First-principles data

| Formula | Symmetry | Method | Result |
|---|---|---|---|
| Zr<sub>2</sub>FeZn<sub>3</sub> | R-3m, rhombohedral | DFT-r2SCAN | plasma frequency 3.55 eV; rms Fermi velocity 3.42 ×10⁵ m/s; resistivity times mean free path 15.5 ×10⁻¹⁶ Ω m²; lowest plasma frequency 3.30 eV; highest plasma frequency 3.67 eV; resistivity times mean free path along best axis 14.5 ×10⁻¹⁶ Ω m² |
| ScAl<sub>2</sub> | P6<sub>3</sub>/mmc, hexagonal | DFT-r2SCAN | plasma frequency 2.97 eV; rms Fermi velocity 3.46 ×10⁵ m/s; resistivity times mean free path 20.3 ×10⁻¹⁶ Ω m²; lowest plasma frequency 1.69 eV; highest plasma frequency 3.44 eV; resistivity times mean free path along best axis 15.5 ×10⁻¹⁶ Ω m² |
| Zr<sub>3</sub>Te<sub>2</sub>S<sub>4</sub> | P3m1, trigonal | r2SCAN+rVV10 | plasma frequency 1.04 eV; rms Fermi velocity 2.85 ×10⁵ m/s; resistivity times mean free path 157 ×10⁻¹⁶ Ω m²; lowest plasma frequency 0.22 eV; highest plasma frequency 1.27 eV; resistivity times mean free path along best axis 110 ×10⁻¹⁶ Ω m² |
| AgIn<sub>3</sub> | Pm-3m, cubic | DFT-r2SCAN | plasma frequency 6.71 eV; rms Fermi velocity 11.1 ×10⁵ m/s; resistivity times mean free path 12.8 ×10⁻¹⁶ Ω m² |
| Ba5Ga5Pb | P-6m2 | DFT-r2SCAN | plasma frequency 2.44 eV; rms Fermi velocity 4.87 ×10⁵ m/s; resistivity times mean free path 46.4 ×10⁻¹⁶ Ω m²; lowest plasma frequency 1.94 eV; highest plasma frequency 2.66 eV; resistivity times mean free path along best axis 42.2 ×10⁻¹⁶ Ω m² |
| MgNiSi | P4/nmm, tetragonal | DFT-r2SCAN | plasma frequency 6.08 eV; rms Fermi velocity 6.57 ×10⁵ m/s; resistivity times mean free path 9.02 ×10⁻¹⁶ Ω m²; lowest plasma frequency 5.56 eV; highest plasma frequency 6.32 eV; resistivity times mean free path along best axis 8.05 ×10⁻¹⁶ Ω m² |
| ordered Sc<sub>3</sub>In<sub>0.5</sub>Ga<sub>0.5</sub> | P4/mmm, tetragonal | DFT-r2SCAN | plasma frequency 2.62 eV; rms Fermi velocity 3.09 ×10⁵ m/s; resistivity times mean free path 24.0 ×10⁻¹⁶ Ω m²; lowest plasma frequency 2.58 eV; highest plasma frequency 2.63 eV; resistivity times mean free path along best axis 23.5 ×10⁻¹⁶ Ω m² |
| Sc<sub>6</sub>CuGa<sub>5</sub> | Cmmm, orthorhombic | DFT-r2SCAN | plasma frequency 2.72 eV; rms Fermi velocity 3.15 ×10⁵ m/s; resistivity times mean free path 23.1 ×10⁻¹⁶ Ω m²; lowest plasma frequency 2.55 eV; highest plasma frequency 2.81 eV; resistivity times mean free path along best axis 21.9 ×10⁻¹⁶ Ω m² |
| Ti<sub>4</sub>AuC<sub>2</sub>P | P-6m2, hexagonal | DFT-r2SCAN | plasma frequency 3.24 eV; rms Fermi velocity 2.85 ×10⁵ m/s; resistivity times mean free path 14.5 ×10⁻¹⁶ Ω m²; lowest plasma frequency 1.74 eV; highest plasma frequency 3.77 eV; resistivity times mean free path along best axis 11.0 ×10⁻¹⁶ Ω m² |
| Y4SbSe3 | I4/mmm | r2SCAN+rVV10 | plasma frequency 5.21 eV; rms Fermi velocity 7.62 ×10⁵ m/s; resistivity times mean free path 14.5 ×10⁻¹⁶ Ω m²; lowest plasma frequency 4.80 eV; highest plasma frequency 5.40 eV; resistivity times mean free path along best axis 13.7 ×10⁻¹⁶ Ω m² |
| Rh<sub>3</sub>PtGe<sub>2</sub> | Pmc2<sub>1</sub>, orthorhombic | DFT-r2SCAN | plasma frequency 2.85 eV; rms Fermi velocity 2.55 ×10⁵ m/s; resistivity times mean free path 17.2 ×10⁻¹⁶ Ω m²; lowest plasma frequency 2.64 eV; highest plasma frequency 3.23 eV; resistivity times mean free path along best axis 14.5 ×10⁻¹⁶ Ω m² |
| ordered ZrTa<sub>0.5</sub>Nb<sub>0.5</sub>Ge | Immm, orthorhombic | DFT-r2SCAN | plasma frequency 4.36 eV; rms Fermi velocity 5.63 ×10⁵ m/s; resistivity times mean free path 15.5 ×10⁻¹⁶ Ω m²; lowest plasma frequency 3.48 eV; highest plasma frequency 4.77 eV; resistivity times mean free path along best axis 13.7 ×10⁻¹⁶ Ω m² |
| TiFe5 | Cmmm | DFT-r2SCAN | plasma frequency 4.52 eV; rms Fermi velocity 3.81 ×10⁵ m/s; resistivity times mean free path 10.7 ×10⁻¹⁶ Ω m²; lowest plasma frequency 4.02 eV; highest plasma frequency 5.03 eV; resistivity times mean free path along best axis 9.17 ×10⁻¹⁶ Ω m² |
| CeAm<sub>2</sub>O<sub>4</sub> | Pbam, orthorhombic | r2SCAN+U | plasma frequency 0.66 eV; rms Fermi velocity 0.46 ×10⁵ m/s; resistivity times mean free path 65.5 ×10⁻¹⁶ Ω m²; lowest plasma frequency 0.62 eV; highest plasma frequency 0.72 eV; resistivity times mean free path along best axis 56.8 ×10⁻¹⁶ Ω m² |
| Mo6Fe11C5 | C2/m | DFT-r2SCAN | plasma frequency 2.25 eV; rms Fermi velocity 1.94 ×10⁵ m/s; resistivity times mean free path 20.3 ×10⁻¹⁶ Ω m²; lowest plasma frequency 2.19 eV; highest plasma frequency 2.36 eV; resistivity times mean free path along best axis 18.7 ×10⁻¹⁶ Ω m² |
| La<sub>2</sub>AgIn<sub>8</sub> | P4/mmm, tetragonal | DFT-r2SCAN | plasma frequency 4.51 eV; rms Fermi velocity 7.16 ×10⁵ m/s; resistivity times mean free path 18.4 ×10⁻¹⁶ Ω m²; lowest plasma frequency 3.58 eV; highest plasma frequency 4.91 eV; resistivity times mean free path along best axis 16.0 ×10⁻¹⁶ Ω m² |
| La2SbP | R-3m | r2SCAN+rVV10 | plasma frequency 1.12 eV; rms Fermi velocity 4.30 ×10⁵ m/s; resistivity times mean free path 176 ×10⁻¹⁶ Ω m²; lowest plasma frequency 1.02 eV; highest plasma frequency 1.16 eV; resistivity times mean free path along best axis 165 ×10⁻¹⁶ Ω m² |
| Bi5Se5S2 | C2/m | r2SCAN+rVV10 | plasma frequency 2.76 eV; rms Fermi velocity 5.18 ×10⁵ m/s; resistivity times mean free path 36.7 ×10⁻¹⁶ Ω m²; lowest plasma frequency 1.20 eV; highest plasma frequency 3.73 eV; resistivity times mean free path along best axis 22.4 ×10⁻¹⁶ Ω m² |
| Y<sub>13</sub>Sc<sub>3</sub> | Amm2, orthorhombic | DFT-r2SCAN | plasma frequency 2.27 eV; rms Fermi velocity 2.73 ×10⁵ m/s; resistivity times mean free path 28.0 ×10⁻¹⁶ Ω m²; lowest plasma frequency 2.15 eV; highest plasma frequency 2.48 eV; resistivity times mean free path along best axis 23.2 ×10⁻¹⁶ Ω m² |
| Mg<sub>5</sub>Al<sub>2</sub>Sb<sub>6</sub> | Pbam, orthorhombic | r2SCAN+rVV10 | plasma frequency 0.94 eV; rms Fermi velocity 3.35 ×10⁵ m/s; resistivity times mean free path 198 ×10⁻¹⁶ Ω m²; lowest plasma frequency 0.74 eV; highest plasma frequency 1.19 eV; resistivity times mean free path along best axis 128 ×10⁻¹⁶ Ω m² |
| Ti5Ge2Si2 | Cmce | DFT-r2SCAN | plasma frequency 2.48 eV; rms Fermi velocity 2.34 ×10⁵ m/s; resistivity times mean free path 20.3 ×10⁻¹⁶ Ω m²; lowest plasma frequency 2.23 eV; highest plasma frequency 2.64 eV; resistivity times mean free path along best axis 18.2 ×10⁻¹⁶ Ω m² |
| Ni<sub>7</sub>Pd<sub>5</sub> | C2/m, monoclinic | DFT-r2SCAN | plasma frequency 5.26 eV; rms Fermi velocity 3.83 ×10⁵ m/s; resistivity times mean free path 9.45 ×10⁻¹⁶ Ω m²; lowest plasma frequency 4.46 eV; highest plasma frequency 6.19 eV; resistivity times mean free path along best axis 6.25 ×10⁻¹⁶ Ω m² |
| HfTi<sub>5</sub>Pt<sub>6</sub> | Cmmm, orthorhombic | DFT-r2SCAN | plasma frequency 5.03 eV; rms Fermi velocity 5.22 ×10⁵ m/s; resistivity times mean free path 10.7 ×10⁻¹⁶ Ω m²; lowest plasma frequency 4.44 eV; highest plasma frequency 5.89 eV; resistivity times mean free path along best axis 8.09 ×10⁻¹⁶ Ω m² |
| LaCu<sub>3</sub>P<sub>2</sub> | C2/m, monoclinic | DFT-r2SCAN | plasma frequency 1.36 eV; rms Fermi velocity 2.90 ×10⁵ m/s; resistivity times mean free path 81.9 ×10⁻¹⁶ Ω m²; lowest plasma frequency 1.08 eV; highest plasma frequency 1.51 eV; resistivity times mean free path along best axis 64.1 ×10⁻¹⁶ Ω m² |